Relaxed structures from a DFT study of a Ga vacancy near the interface of Al2SiO5 on GaN(0001)

They can include metastable forms and reference structures, such as a clean host or a free molecule. Learned potentials proposed many of the starting structures, and made any amorphous part.

A periodic cell (Al60Ga149H8N150O152Si30, net moment 3 μB), relaxed in HSE06:
549
Lattice="11.037 11.47 0 -11.92 11.47 0 0.5053 -0.5656 23.5528" pbc="T T T"
N 0.995 10.144 0.048
N -8.337 12.395 0.036
N 0.463 1.66 0.066
N 2.687 3.964 0.069
N -3.408 5.551 0.083
N -1.198 7.841 0.061
N -4.245 8.601 0.054
N 7.239 8.605 0.054
N -10.488 10.134 0.051
N -2.099 10.869 0.082
N 9.377 10.871 0.085
N 3.139 12.401 0.053
N 0.026 13.134 0.067
N 2.254 15.436 0.101
N -3.831 17.019 0.088
N -1.637 19.314 0.077
Ga -3.463 12.194 0.499
Ga 8.02 12.2 0.505
Ga -6.537 12.955 0.501
Ga 4.94 12.965 0.508
Ga -4.351 15.202 0.549
Ga 3.194 19.006 0.543
Ga -0.797 3.005 0.646
Ga 1.42 5.274 0.634
Ga -1.608 6.001 0.614
Ga -4.787 6.822 0.633
Ga -5.633 9.831 0.568
Ga 5.898 9.852 0.609
Ga -8.665 10.556 0.599
Ga 7.127 15.202 0.554
Ga -7.435 15.959 0.602
Ga 4.066 15.986 0.591
Ga 0.979 16.769 0.641
Ga -2.038 17.473 0.628
Ga 0.574 8.368 0.672
Ga -2.546 9.078 0.725
Ga 2.788 10.576 0.652
Ga -11.814 11.378 0.726
Ga -0.339 11.387 0.727
Ga -9.683 13.66 0.69
Ga 1.797 13.67 0.705
Ga -1.238 14.472 0.652
Ga -5.196 18.308 0.653
Ga 0.144 19.801 0.666
Ga -2.978 20.551 0.731
N -3.88 3.742 2.52
N -7.862 7.564 2.538
N -5.631 9.881 2.531
N 5.861 9.89 2.548
N -3.449 12.158 2.481
N 8.032 12.164 2.486
N -6.523 12.917 2.48
N 4.956 12.919 2.488
N -4.322 15.21 2.516
N -0.787 2.986 2.59
N 1.429 5.304 2.569
N -1.652 6.04 2.569
N -4.756 6.811 2.587
N 3.642 7.582 2.619
N 0.565 8.335 2.586
N -2.529 9.099 2.639
N -8.721 10.62 2.559
N 2.757 10.625 2.583
N -11.824 11.381 2.641
N -0.344 11.379 2.641
N -9.627 13.669 2.612
N 1.85 13.666 2.627
N -1.231 14.449 2.597
N -7.41 15.972 2.551
N 4.069 15.97 2.56
N 0.987 16.768 2.59
N -2.091 17.509 2.581
N -5.189 18.282 2.589
N 0.121 19.805 2.597
N -2.972 20.571 2.645
Ga 0.529 1.706 3.249
Ga -2.565 2.473 3.177
Ga 2.751 4.008 3.197
Ga -0.329 4.775 3.213
Ga -3.431 5.527 3.184
Ga -6.533 6.291 3.176
Ga 4.925 6.321 3.158
Ga 1.936 7.081 3.208
Ga -1.198 7.815 3.232
Ga -4.321 8.594 3.207
Ga 7.157 8.593 3.221
Ga -7.399 9.342 3.18
Ga 4.082 9.314 3.182
Ga -10.474 10.117 3.241
Ga -2.128 10.897 3.227
Ga 9.35 10.9 3.231
Ga -5.205 11.658 3.171
Ga 6.277 11.664 3.184
Ga -8.276 12.4 3.196
Ga 3.205 12.4 3.212
Ga -3.011 13.938 3.176
Ga -6.088 14.705 3.163
Ga 5.393 14.701 3.169
Ga 2.31 15.471 3.203
Ga -0.776 16.236 3.221
Ga -3.875 16.995 3.188
Ga 1.444 18.535 3.239
Ga -1.645 19.287 3.239
Ga 1.006 10.113 3.251
Ga 0.086 13.171 3.257
N -2.551 2.467 5.132
N -3.428 5.527 5.141
N -6.53 6.293 5.135
N 4.961 6.282 5.143
N -7.405 9.353 5.143
N -5.198 11.653 5.131
N 6.284 11.66 5.141
N -2.995 13.934 5.132
N -6.084 14.699 5.121
N 5.395 14.704 5.127
N -3.867 16.995 5.144
N 0.54 1.698 5.194
N 2.745 3.992 5.152
N -0.332 4.761 5.157
N 1.862 7.063 5.18
N -1.209 7.832 5.177
N -4.32 8.596 5.158
N 7.161 8.596 5.169
N 4.08 9.372 5.165
N -10.488 10.124 5.187
N 0.99 10.123 5.193
N -2.113 10.892 5.171
N 9.367 10.894 5.175
N -8.287 12.404 5.154
N 3.192 12.409 5.166
N 0.098 13.167 5.201
N 2.304 15.463 5.16
N -0.773 16.23 5.165
N 1.43 18.535 5.183
N -1.649 19.301 5.184
Ga 0.097 -0.086 5.829
Ga 2.313 2.214 5.807
Ga -0.788 2.982 5.785
Ga -3.878 3.739 5.766
Ga 4.515 4.515 5.769
Ga 1.435 5.28 5.79
Ga -1.657 6.039 5.773
Ga -4.768 6.802 5.766
Ga 6.709 6.799 5.771
Ga -7.833 7.571 5.797
Ga 3.648 7.571 5.768
Ga 0.561 8.338 5.825
Ga -2.552 9.1 5.793
Ga 8.927 9.102 5.799
Ga -5.648 9.868 5.788
Ga 5.831 9.872 5.798
Ga -8.721 10.622 5.818
Ga 2.761 10.622 5.826
Ga -0.345 11.381 5.832
Ga -3.437 12.161 5.793
Ga 8.045 12.165 5.797
Ga -6.526 12.927 5.775
Ga 4.953 12.929 5.785
Ga 1.871 13.683 5.815
Ga -1.233 14.449 5.789
Ga -4.322 15.208 5.764
Ga 4.071 15.983 5.774
Ga 0.993 16.744 5.797
Ga -2.1 17.508 5.778
Ga 0.116 19.815 5.829
N -0.782 2.979 7.735
N -3.877 3.735 7.72
N 4.503 4.51 7.725
N 1.436 5.275 7.74
N -1.648 6.04 7.716
N -4.774 6.799 7.717
N 6.709 6.801 7.723
N -7.833 7.567 7.743
N 3.647 7.566 7.731
N -2.549 9.096 7.747
N -5.653 9.871 7.742
N -3.424 12.16 7.742
N 8.056 12.162 7.746
N -6.537 12.933 7.723
N 4.941 12.935 7.731
N -1.224 14.449 7.738
N -4.319 15.204 7.718
N 4.062 15.984 7.726
N 0.995 16.748 7.744
N -2.088 17.511 7.72
N 0.089 -0.092 7.793
N 2.306 2.205 7.776
N 0.566 8.361 7.78
N 8.932 9.098 7.752
N 5.831 9.874 7.752
N -8.73 10.618 7.783
N 2.747 10.62 7.791
N -0.354 11.378 7.796
N 1.863 13.678 7.784
N 0.127 19.831 7.781
Ga -3.427 5.536 8.303
Ga -5.204 11.668 8.342
Ga 6.276 11.669 8.348
Ga -3.868 17.005 8.305
Ga 0.524 1.7 8.388
Ga -2.541 2.478 8.372
Ga 2.753 4.007 8.385
Ga -0.325 4.762 8.351
Ga -6.534 6.284 8.398
Ga 4.943 6.285 8.388
Ga 1.894 7.061 8.376
Ga -1.204 7.826 8.358
Ga -4.324 8.582 8.357
Ga 7.156 8.583 8.363
Ga -7.409 9.331 8.425
Ga 4.071 9.327 8.42
Ga -2.13 10.87 8.421
Ga 9.35 10.872 8.422
Ga -8.278 12.396 8.404
Ga 3.2 12.395 8.411
Ga 0.081 13.169 8.391
Ga -2.985 13.946 8.371
Ga -6.098 14.72 8.358
Ga 5.381 14.721 8.362
Ga 2.312 15.478 8.391
Ga -0.767 16.232 8.355
Ga 1.448 18.531 8.387
Ga -1.645 19.297 8.361
Ga -10.488 10.141 8.468
Ga 0.99 10.14 8.469
N -3.406 5.547 10.23
N -3.845 17.016 10.231
N -2.528 2.494 10.333
N -0.313 4.755 10.302
N 1.896 7.055 10.312
N -1.172 7.812 10.295
N -4.337 8.569 10.296
N 7.143 8.57 10.304
N -5.209 11.698 10.266
N 6.269 11.7 10.272
N -2.97 13.963 10.332
N -6.104 14.736 10.306
N 5.373 14.738 10.309
N -0.752 16.227 10.306
N 1.453 18.527 10.32
N -1.612 19.284 10.298
N 0.505 1.694 10.354
N 2.739 4.005 10.356
N -6.54 6.261 10.357
N 4.94 6.258 10.351
N -7.41 9.302 10.38
N 4.071 9.299 10.377
N -2.17 10.86 10.401
N 9.309 10.862 10.401
N -8.279 12.389 10.374
N 3.198 12.389 10.38
N 0.062 13.165 10.356
N 2.298 15.478 10.36
N -10.501 10.174 10.483
N 0.977 10.173 10.483
Ga -1.649 6.039 10.845
Ga -4.321 15.265 10.85
Ga -2.089 17.511 10.847
Ga 2.288 2.206 10.881
Ga -3.88 3.795 10.851
Ga 1.431 5.303 10.947
Ga -4.76 6.778 10.883
Ga 6.718 6.777 10.88
Ga 0.582 8.323 10.932
Ga -5.634 9.885 10.893
Ga 5.843 9.886 10.898
Ga -6.515 12.939 10.933
Ga 4.962 12.94 10.937
Ga 1.846 13.677 10.883
Ga 0.139 19.796 10.941
Ga -0.777 3.008 10.97
Ga 4.498 4.507 11.032
Ga -2.569 9.018 10.993
Ga 8.911 9.021 10.997
Ga -0.434 11.41 11.041
Ga 11.043 11.41 11.041
Ga -3.48 12.187 10.956
Ga 7.998 12.189 10.959
Ga -1.22 14.479 10.972
Ga 4.057 15.979 11.04
Ga 0.99 16.773 10.955
Ga -7.842 7.523 11.106
Ga 3.637 7.52 11.1
Ga -8.665 10.599 11.107
Ga 2.815 10.593 11.105
H -2.458 8.654 12.478
H -2.886 20.138 12.484
O -5.477 10.336 12.607
O 6.005 10.345 12.612
O 2.237 2.082 12.744
O -3.908 3.829 12.699
O -1.689 5.665 12.689
O -4.632 6.405 12.67
O 0.958 8.184 12.743
O 1.79 13.568 12.744
O -4.346 15.3 12.699
O -2.127 17.145 12.692
O -5.071 17.876 12.667
O 1.176 5.455 12.848
O -3.576 12.558 12.826
O 7.901 12.56 12.829
O -6.462 13.291 12.795
O 5.01 13.296 12.798
O 0.511 19.664 12.752
O -0.398 0.379 12.895
O -0.37 3.158 12.877
O 4.159 4.157 12.905
O 3.559 7.067 12.877
O -8.191 10.487 12.881
O 3.292 10.456 12.876
O -0.836 11.854 12.895
O -0.815 14.635 12.878
O 3.714 15.635 12.914
O 0.739 16.931 12.857
O 3.116 18.551 12.884
Al -4.807 13.735 13.412
Al 6.667 13.736 13.415
Al 0.615 1.775 13.509
Al -0.343 4.832 13.478
Al -3.285 5.428 13.497
Al 0.172 13.255 13.509
Al -0.783 16.309 13.483
Al -3.724 16.902 13.497
Al -8.053 13.711 13.594
Al 3.42 13.714 13.6
Al 2.148 6.649 13.774
Al 1.711 18.125 13.786
Al -2.417 11.66 13.876
Al 9.059 11.662 13.88
O -3.335 10.096 13.995
O 8.142 10.097 14.005
Si -5.02 10.075 14.088
Si 6.457 10.078 14.095
Si 0.553 8.816 14.172
Si 0.112 20.293 14.184
Al -5.117 7.041 14.272
Al 6.359 7.044 14.266
Si 4.278 4.767 14.431
O 1.337 10.195 14.442
Si -8.611 10.814 14.383
Si 2.866 10.803 14.371
Si 3.836 16.237 14.443
O -0.982 8.879 14.466
O -10.137 10.201 14.453
O -1.422 20.357 14.484
O -3.345 7.036 14.605
O -5.521 8.646 14.618
O 5.951 8.647 14.615
O 3.005 12.371 14.643
O -3.789 18.51 14.606
O -8.458 12.383 14.667
O 5.555 5.608 14.825
Al -2.642 8.636 14.834
Al 8.836 8.638 14.843
O 5.117 17.074 14.833
O -2.727 4.483 14.875
O -3.159 15.96 14.873
O 2.943 5.496 15.082
O 1.155 7.532 15.062
O -4.794 13.87 15.085
O 6.666 13.868 15.088
O -7.815 14.724 15.124
O 3.65 14.725 15.132
O 2.512 16.984 15.098
O 0.716 19.008 15.072
O 0.781 1.702 15.179
O -5.433 11.177 15.16
O 6.045 11.176 15.172
O 0.335 13.199 15.182
O -0.295 5.25 15.254
O -0.726 16.726 15.26
O -2.198 12.224 15.457
O 9.269 12.23 15.46
O -7.919 10.288 15.835
O 3.556 10.29 15.83
Si -1.718 4.759 16.025
Si -2.15 16.233 16.025
Al 0.097 6.756 16.413
O -2.861 9.24 16.403
O 8.604 9.233 16.413
Al -0.335 18.232 16.428
Al 1.082 0.85 16.584
Al -6.296 11.079 16.644
Al 5.172 11.091 16.65
Al 0.633 12.311 16.566
Si -5.229 13.903 16.579
Si 6.232 13.901 16.582
Al -8.245 13.835 16.71
Al 3.196 13.874 16.741
O -6.587 12.973 16.834
O 4.865 12.985 16.839
O -1.812 14.845 16.847
O -1.387 3.381 16.864
Al 2.753 5.008 16.936
O -10.695 10.601 16.891
O 0.772 10.597 16.872
O 1.723 3.512 16.959
O -1.78 6.114 16.953
Al -2.42 12.823 17.005
Al 9.039 12.809 17.014
O 1.328 14.986 16.961
Al 2.338 16.515 16.963
O -2.219 17.583 16.959
O -5.335 15.349 17.229
O 6.159 15.348 17.234
O -9.211 12.459 17.306
O 2.254 12.46 17.299
O 1.469 6.182 17.385
O -0.306 8.159 17.375
Al -8.814 10.642 17.386
Al 2.659 10.649 17.375
O 1.025 17.657 17.417
O -0.749 19.635 17.382
O -4.126 13.089 17.538
O 7.328 13.068 17.538
Al 0.207 3.244 17.711
O 3.985 3.856 17.727
O 3.905 6.597 17.656
O -4.77 6.77 17.749
Al -0.209 14.717 17.688
O 3.563 15.355 17.745
O 3.449 18.077 17.703
O 6.713 6.75 17.771
Si -3.325 9.697 17.821
Si 8.14 9.688 17.833
O -4.936 10.13 17.765
O 6.529 10.115 17.781
O -0.183 1.388 17.88
O -0.614 12.863 17.871
Si 0.402 9.43 17.952
Si -0.039 20.902 17.966
Al -3.047 6.727 18.224
O -9.448 9.056 18.19
O 2.034 9.059 18.159
O -7.257 10.795 18.205
O 4.211 10.796 18.207
O -2.542 11.183 18.225
O 8.921 11.179 18.232
Al -3.48 18.192 18.235
Al 2.43 7.329 18.383
Si -6.16 6.89 18.533
Si 5.307 6.881 18.518
Al 1.971 18.793 18.455
Al -6.393 15.53 18.593
Al 5.111 15.545 18.602
O -3.023 8.438 18.803
O 8.452 8.431 18.814
O -0.601 15.564 19.148
O -0.173 4.08 19.186
Al 5.424 10.039 19.224
Al -6.032 10.053 19.215
O -0.219 10.197 19.194
Al -1.161 11.617 19.245
O -0.675 21.666 19.202
O -2.651 5.303 19.268
O -6.508 8.299 19.277
O 4.941 8.28 19.273
Al 10.303 11.614 19.251
O -3.078 16.774 19.279
Al -4.381 13.199 19.398
Al 7.08 13.185 19.4
O -2.331 2.531 19.457
O -2.755 14.01 19.47
O 5.324 5.567 19.556
O -5.73 14.282 19.645
O 4.93 17.048 19.558
Si -1.735 4.075 19.667
O 5.744 14.28 19.651
Si -2.145 15.553 19.664
O 2.093 6.958 19.986
O -4.823 11.547 19.976
O 6.627 11.538 19.988
O 1.624 18.425 20.058
O -0.806 0.89 20.904
O -1.228 12.366 20.898
O -6.132 10.017 21.078
O 5.338 9.987 21.089
O 2.306 4.694 21.228
O 1.404 2.547 21.316
O -1.378 3.804 21.295
O -2.094 7.307 21.309
O 6.325 7.478 21.346
O -3.448 9.84 21.349
O -10.187 11.086 21.314
O 1.303 11.089 21.316
O -4.26 13.448 21.348
O 7.21 13.441 21.349
O 0.979 14.036 21.326
O -1.78 15.279 21.291
O 1.88 16.195 21.328
O -2.54 18.766 21.324
O 0.265 6.014 21.418
Si 2.385 6.319 21.41
O -5.132 7.489 21.359
O -8.559 9.033 21.379
O 2.921 9.02 21.369
O 8.017 9.829 21.352
O -7.319 14.079 21.417
O 4.162 14.082 21.43
Al -2.056 2.132 21.538
Al 0.444 4.212 21.546
Al -5.819 5.87 21.519
Al 5.633 5.861 21.473
Al -6.876 8.433 21.541
Al 4.584 8.386 21.549
O 0.239 8.637 21.461
Si -4.728 10.791 21.481
Si 6.736 10.777 21.488
Al -2.481 13.61 21.53
Si -5.689 14.393 21.522
Si 5.791 14.401 21.523
O -5.238 15.941 21.496
O 6.243 15.943 21.509
O -0.155 17.495 21.488
Si 1.969 17.825 21.506
O 3.603 18.147 21.513
O -0.217 20.112 21.468
O 4.002 6.644 21.602
Al 0.025 15.701 21.601
Al -3.557 8.129 21.711
Al 7.908 8.116 21.707
Al 0.817 0.976 21.766
Al 3.036 3.196 21.776
Si -9.966 9.583 21.831
Si 1.523 9.584 21.825
Al 0.393 12.458 21.764
Al 2.607 14.677 21.81
Si -0.606 7.309 21.856
Si -1.052 18.781 21.875
H -2.945 4.995 22.618
H -1.588 10.226 22.618
H 9.884 10.224 22.621
H -7.881 11.829 22.57
H 3.587 11.823 22.588
H -3.366 16.478 22.623
N 2.046 6.466 23.204
N -4.743 11.121 23.253
N 6.74 11.133 23.258
N -2.015 1.932 23.433
N 5.633 5.57 23.422
N 4.681 8.927 23.442
N -2.455 13.4 23.428
N -5.611 14.15 23.42
N 5.871 14.16 23.427
N 1.871 17.994 23.38
N 0.209 4.17 23.501
N -6.008 5.716 23.54
N -6.852 8.74 23.503
N -0.224 15.639 23.531
